Calculated properties

r²SCAN predicts that substitutional Mo on the Al site at the Al3Sc(111)/Ru(0001) coincidence interface (most stable solute site, one solute atom every 0.87 nm², 3:13 match of surface cells, rotated 16.1°, Ru strained 2.7% and 2.7% in-plane) (remark: an idealized interface, with no sites tried inside the Ru) has a nearest Al neighbour distance from the Mo solute of 2.77 Å, a nearest Sc neighbour distance from the Mo solute of 2.83 Å, a QTAIM charge of the Mo solute of -1.26 e and a volume of the Voronoi polyhedron around the Mo solute of 16.3 Å^3.